Calculated properties

At the r²SCAN level, LiTa3O8 (C2/c) shows a principal component of the electric field gradient at the lithium site of -0.027 ×10²¹ V/m², an asymmetry parameter η of the Li EFG tensor of 0.90, a magnitude of the Li quadrupole coupling constant of 0.026 MHz and a highest nuclear quadrupole resonance frequency of lithium of 0.015 MHz.
According to r²SCAN, monoclinic AsMg₂P₃Si₂ (No. 5) has an E above hull of 3 meV/atom, an atomization energy per atom of 3.72 eV/atom and a density ρ of 2.64 g/cm3.
At the r2SCAN+rVV10 level, orthorhombic Cl₃GaH₂ (No. 63) shows a computed band gap Eg of 3.63 eV.
According to r²SCAN, HfCo2Zn (P4/mmm) has a DOS(EF) (with SOC) of 0.10 per eV per atom and a cohesive energy with SOC of 4.37 eV/atom.
According to r²SCAN, tetragonal BaCa (No. 129) has a Ba-5d N(EF) per eV per Ba atom of 0.77 and a Ca-3d N(EF) per eV per Ca atom of 0.41.
According to HSE, tetragonal La₂Ni₂O₅ (No. 84) has a computed band gap Eg of 3.31 eV.
According to r2SCAN+rVV10, monoclinic AgK₃Np₂Se₆ (No. 12) has a cell volume per atom of 28.6 Å^3/atom.
At the r2SCAN+rVV10 level, tetragonal C₈Cs₄N₈S₈U (No. 85) shows a modulus of the U atomic spin moment with SO coupling of 1.60 μ_B and a net spin magnetic moment including spin–orbit interaction of 1.89 μB per formula unit.
According to r2SCAN + SOC, hexagonal MoS₆W₂ (No. 187) has a valence-band spin splitting Δv of 0.00 meV and a spin splitting of the conduction band of 3 meV.
At the r2SCAN+rVV10 level, monoclinic CeI₅La (No. 11) shows a formation enthalpy of -1.69 eV/atom.
According to r2SCAN+rVV10, orthorhombic CuK₂NbSe₄ (No. 70) has a mean Bader charge on potassium atoms of 0.83 e, a mean Bader charge on copper atoms of 0.34 e, a mean Bader charge on niobium atoms of 1.62 e and a mean Bader charge on selenium atoms of -0.91 e.
According to r2SCAN+rVV10, rhombohedral Cl₈HgSn₃Tl₂ (No. 160) has a principal component of the electric field gradient at the tin site of -6.16 ×10²¹ V/m² and an asymmetry parameter η of the Sn EFG tensor of 0.64.